Calculated properties

We ran r2SCAN+rVV10 on a 4-atom Al nanocluster on the (101) face of α-cristobalite SiO2 carrying 2.4 Me3SiO groups/nm² and 2.4 OH groups/nm² (lowest flat-lying form) (remark: the flat form isn't level) and found that its shortest Al-Al internuclear distance in the cluster is 2.54 Å, its min. distance to a surface hydrogen atom is 3.26 Å, its cluster net charge from Bader analysis is 0.08 e, its cluster-projected net spin moment, Hirshfeld scheme is 2.0 Bohr magnetons and its E_adh (vs. isolated cluster at its as-adsorbed geometry, positive if bound) is 0.33 eV.

When an adsorbed Al 3-mer on clean rutile-type TiO2(110) (lowest flat-lying form) is calculated with r2SCAN+rVV10 (remark: an atom lies within the surface; the lowest form lies wholly beneath the top layer; depends on the slab's thickness), the shortest Al-Al internuclear distance in the cluster is 2.88 Å, the min. distance to a surface oxygen atom is 1.80 Å, the cluster net charge from Bader analysis is 7.73 e, the cluster-projected net spin moment, Hirshfeld scheme is 0.0 Bohr magnetons and the E_adh (vs. isolated cluster at its as-adsorbed geometry, positive if bound) is 11.17 eV.

We ran r2SCAN+rVV10 on Al_5 cluster on the clean TaC(100) surface (lowest flat-lying form) and found that its shortest Al-Al internuclear distance in the cluster is 2.91 Å, its min. distance to a surface carbon atom is 2.02 Å, its cluster net charge from Bader analysis is 2.95 e, its cluster-projected net spin moment, Hirshfeld scheme is 0.0 Bohr magnetons and its E_adh (vs. isolated cluster at its as-adsorbed geometry, positive if bound) is 11.16 eV.

When the Al_3 cluster on a 1T-SnS2 monolayer (lowest flat-lying form) is calculated with r2SCAN+rVV10 (remark: the flat form isn't level), the shortest Al-Al internuclear distance in the cluster is 2.55 Å, the min. distance to a surface sulfur atom is 2.29 Å, the cluster net charge from Bader analysis is 3.35 e, the cluster-projected net spin moment, Hirshfeld scheme is 0.0 Bohr magnetons and the E_adh (vs. isolated cluster at its as-adsorbed geometry, positive if bound) is 4.09 eV.